Simulation summary

rhombohedral Ga8P3NAs4 (space group #160), biaxial ε∥ = -0.75%, (0001) plane
functional: MACE-MPA-0 (machine-learned potential)
cell volume per atom: 21 Å^3/atom

GaIn3Te2Se2, freestanding sheet, uniaxial strain εyy = +2%, y in-plane and ⊥ shortest lattice vector
functional: PBEsol
remark: doubtful
EA: 4.4 eV

hexagonal Zn3Mn (space group #194), +2% [1-100] uniaxial strain
functional: PBEsol
calculated Eg: 0.0 eV

trigonal NbTiCrN3 (space group #156)
functional: WC
net magnetization: 0.4 μB per atom

NiCu2Al (space group P2/m), +2.4% biaxial strain in the (010) plane
functional: PBEsol
cell volume per atom: 12 Å^3/atom

rhombohedral CdHg (space group #166)
functional: MACE-MPA-0 (machine-learned potential)
cell volume per atom: 25 Å^3/atom

orthorhombic Zr3HfO8 (space group #47)
functional: GW (G0W0@PBE)
calculated Eg: 4.8 eV

orthorhombic GeSi2C2Sn (space group #44), pressurized to 3 GPa
functional: PBEsol
cell volume per atom: 15 Å^3/atom